Simulation summary

crystal	symmetry	system	method	remark	result
ZnPbAsSb	Cc, no. 9	-	r²SCAN	-	electronic density of states near the Fermi level (within about 0.4 eV) 0.113 states/eV per atom
4Hb-tantalum(IV) sulfide	P6_3/mmc, no. 194	(11-20)-plane biaxial strain: -0.75%	r2SCAN+D3(BJ)	-	electronic density of states near the Fermi level (within about 0.4 eV) 0.506 states/eV per atom; ΔE vs. the undeformed cell 0.854 meV atom⁻¹; average in-plane stress (tensile positive) -0.955 GPa
ZrTiN2	C2/m	-	rev-vdW-DF2	-	electronic density of states near the Fermi level (within about 0.4 eV) 0.397 states/eV per atom
TiAg3	P63/mmc	-	LAK	-	electronic density of states near the Fermi level (within about 0.4 eV) 0.778 states/eV per atom; spin polarization near E_F 33.70 %; maximum local spin moment 1.174 μB
Ba2MgInZn2Ga4	C222, no. 21	-	WC	-	electronic density of states near the Fermi level (within about 0.4 eV) 0.381 states/eV per atom; mixing energy relative to BaMgZnGa2 and BaInZnGa2 in the I-4m2 structure -11.65 meV atom⁻¹
SrCu3S4	Cmmm, no. 65	-	PBEsol	-	electronic density of states near the Fermi level (within about 0.4 eV) 0.326 states/eV per atom; ω_max(Γ) of the simulation cell 370.2 cm-1
Ti3Sn2S5Se5	P3m1, no. 156	2 GPa	LDA	-	electronic density of states near the Fermi level (within about 0.4 eV) 0.290 states/eV per atom
TiAlAg2	Cmcm	-	PBEsol+SOC	-	electronic density of states near the Fermi level (within about 0.4 eV) 0.756 states/eV per atom
TaPt2	I4/mmm, no. 139	-	HSE06	-	electronic density of states near the Fermi level (within about 0.4 eV) 0.293 states/eV per atom; ω_max(Γ) of the simulation cell 184.5 cm-1
Ni4Al3In5	P-43m, no. 215	-	HSE06	doubtful	electronic density of states near the Fermi level (within about 0.4 eV) 0.321 states/eV per atom
Rh2PdAuNi4Ge4	I4mm	-	BLYP	-	electronic density of states near the Fermi level (within about 0.4 eV) 0.320 states/eV per atom
Hf2Al	I4/mcm	-	PBEsol	-	electronic density of states near the Fermi level (within about 0.4 eV) 1.084 states/eV per atom; ω_max(Γ) of the simulation cell 416.7 cm-1
TiCu	Pmmm, no. 47	in the TiIr lattice	HSE06	-	electronic density of states near the Fermi level (within about 0.4 eV) 0.541 states/eV per atom; spin polarization near E_F 0.43 %; maximum local spin moment 0.940 μB
Ti2MoC2Si	P6_3mc, no. 186	-	PBEsol	-	electronic density of states near the Fermi level (within about 0.4 eV) 0.384 states/eV per atom; Hill shear modulus 143.3 GPa; Young's modulus (Voigt–Reuss–Hill average) 354.5 GPa; elastic tensor component C11 381.8 GPa; elastic tensor component C12 112.0 GPa; elastic tensor component C13 166.3 GPa
Ta2NbSi	Ama2, no. 40	-	TM	-	electronic density of states near the Fermi level (within about 0.4 eV) 0.962 states/eV per atom
bcc vanadium	-	-	GW (G0W0@PBEsol)	-	electronic density of states near the Fermi level (within about 0.4 eV) 1.635 states/eV per atom
ZrNb2ReS8	P3m1	-	r2SCAN+SOC	doubtful: the cells may be in different spin or electronic states, so their differences needn't come from the stated change	electronic density of states near the Fermi level (within about 0.4 eV) 0.574 states/eV per atom; maximum local spin moment 0.336 μB
Cd5Sn3Se8	R-3m, no. 166	(0001)-plane biaxial strain: +3%, cell clamped out of plane	r2SCAN+SOC	-	electronic density of states near the Fermi level (within about 0.4 eV) 0.146 states/eV per atom
K2AuBrCl3	Amm2, no. 38	-	r²SCAN	doubtful: a missing or small moment may come from starting with too little spin, or none	electronic density of states near the Fermi level (within about 0.4 eV) 0.329 states/eV per atom
Au3O2	R-3m, no. 166	-	LDA	-	electronic density of states near the Fermi level (within about 0.4 eV) 0.400 states/eV per atom
Ir4Co	I4/m, no. 87	-	LDA	-	electronic density of states near the Fermi level (within about 0.4 eV) 1.213 states/eV per atom; spin polarization near E_F -0.94 %; maximum local spin moment 0.750 μB
Ge2AsP	I4_1md, no. 109	-	mBEEF	-	electronic density of states near the Fermi level (within about 0.4 eV) 0.231 states/eV per atom
ZrTiTa2Si2	P4mm, no. 99	-	HSE06	-	electronic density of states near the Fermi level (within about 0.4 eV) 0.345 states/eV per atom; mixing energy relative to ZrTaSi and TiTaSi in the P4/nmm structure 14.80 meV atom⁻¹
La6InAgZn4	I4/mmm, no. 139	+2.4% axial strain along [001] at fixed cross-section	HSE12	-	electronic density of states near the Fermi level (within about 0.4 eV) 0.762 states/eV per atom